First-principles data

crystal	space group	functional	remark	formation enthalpy [eV per atom]	observed
NiPtCo6	P-6m2	MACE-MPA-0 (machine-learned potential)	-	-0.03	-
BiCa6SiN2	Fm-3m	r2SCAN+SOC	-	-0.97	-
MoWN2	P-3m1	PET-OMAD-S (machine-learned potential)	-	-0.51	-
SnSiO4	I41md	vdW-DF2	doubtful: it includes the strain energy of another functional's geometry	-1.90	-
GaScN2	P3m1	PET-OMAD-S+D3(BJ) (machine-learned potential)	-	-1.20	-
Ni2Pt3Ge2Si3	Cmmm	LDA	doubtful: it includes the strain energy of another functional's geometry	-0.29	-
V6PN2	P312	PET-OMAD-S (machine-learned potential)	-	-0.81	-
ZnCd3S2Se2	Cm	PBEsol	-	-0.61	-
zinc zirconate (ZnZrO3)	R3c	PBEsol	-	-2.62	-
Ti6BSi2	P-62m	SevenNet-l3i5 (machine-learned potential)	-	-0.69	-
K2WAgF6	Fm-3m	PBEsol	-	-1.92	-
TiZr3O8	P-4m2	PBEsol	doubtful: it includes the strain energy of another functional's geometry	-3.37	-
MgPbSSe	Pmm2	PET-MAD-S 1.6 (machine-learned potential)	-	-0.99	-
HgCd3Se2Te2	P3m1	PBE+D3(BJ)	doubtful: it includes the strain energy of another functional's geometry	-0.34	-
Ta2SrLi2Se7	I4/mmm	PBEsol	-	-0.88	-
BiRbTe2	P63/mmc	PBEsol	-	-0.60	-
MoW2NbS8	Imm2	PBE+D3(BJ)	-	-1.01	-
Ru2SrBaO6	Amm2	SevenNet-0 (machine-learned potential)	-	-1.71	-
BiS3	R3m	MACE-MPA-0 (machine-learned potential)	-	0.19	-
SnSi3C2Ge2	Pmm2	PET-MAD-S 1.6 (machine-learned potential)	doubtful: it relaxed to a cell whose proportions differ from the given one's by over 8%	0.40	-
W3TaCN3	P3m1	PET-OMat-S (machine-learned potential)	-	-0.41	-
B2NSb	R3m	PBEsol	-	0.69	-
SnMgO2	P4mm	MACE-MPA-0 (machine-learned potential)	doubtful: it includes the strain energy of another functional's geometry	-1.89	-
Ni2CoRuSi8	P2/m	SCAN	doubtful: it includes the strain energy of another functional's geometry	-0.37	-
Bi2NbTa	Cm	PET-OMat-S (machine-learned potential)	-	0.50	-
PbSi5N8	Pm	PBE	-	-0.55	-
barium hafnium sulfide (BaHfS3)	P3m1	PBEsol	-	-1.63	-
SiC	P-6m2	r²SCAN	doubtful: it includes the strain energy of another functional's geometry	1.12	SiC (phase not stated): formation enthalpy = -65.3 kJ/mol, or -0.338 eV/atom (298 K)
InSbSe3	R3m	PBEsol	-	-0.04	-
InGaAlN3	Cc	vdW-DF2	-	-0.78	-
VGaSr2O6	Fm-3m	TPSS	doubtful: it includes the strain energy of another functional's geometry	-2.60	-
SnCu2Au	F-43m	rVV10	-	0.09	-